First-principles data

Si₇C, two-dimensional crystal
functional: GGA-PBE
⟨dNN⟩: 2.022 Å
geometric thickness (center to center of the outermost atoms): 0.000 Å
lattice parameter a: 7.387 Å
average distance from C to its 3 nearest neighbors: 1.864 Å
average distance from Si to its 3 nearest neighbors: 2.180 Å